Calculated properties

compound	space group	system	functional	result
tetragonal Sc₂Pd₉Ga intermetallic	#123	-	PBEsol+SOC	calculated band gap 0.00 eV
trigonal S2 Se2 Te2 Ti1 W2	#156	-	r²SCAN+D3(BJ)	electronic density of states near the Fermi level (within about 0.2 eV) 0.311 states/eV per atom; spin polarisation of the electronic states near the Fermi level 42.33 %; largest atomic spin magnetic moment 0.844 μ_B
Sn3SeTe2	P-3m1	P-3m1 order with 33% unlike pairs	HSE06 hybrid DFT	calculated band gap 0.00 eV
Mo3Cr2	P4/mmm	-	LAK	electronic density of states near the Fermi level (within about 0.2 eV) 0.504 states/eV per atom